Calculated properties

PBEsol run on antifluorite dimagnesium stannide finished: lowest zone-centre optic mode frequency (negative when imaginary) = 191.9 cm-1